Calculated properties

## Al4Sb2AsBi (space group I-42m)
PW91 results
remark: doubtful: it includes the strain energy of another functional's geometry
mixing energy relative to Al4Sb3Bi and Al4As3Bi in the P-4m2 structure: 10.01 meV per atom